Simulation summary

| crystal | symmetry | functional | result |
|---|---|---|---|
| Sr5Te4Se | I4/mmm | r2SCAN+rVV10 | phonon cut-off frequency ν_max 186 1/cm; maximum longitudinal phonon frequency at the Gamma point 186 1/cm; mean phonon frequency 101 1/cm; first-moment Debye temperature 194 K; widest phononic band gap 0 1/cm; vibrational zero-point energy 18.8 meV atom⁻¹ |
| Co21Ga2B6 | Fm-3m | r²SCAN | phonon cut-off frequency ν_max 577 1/cm; mean phonon frequency 267 1/cm; first-moment Debye temperature 512 K; widest phononic band gap 115 1/cm; vibrational zero-point energy 49.6 meV atom⁻¹; specific heat c_v at 298 K 0.428 J g⁻¹ K⁻¹ |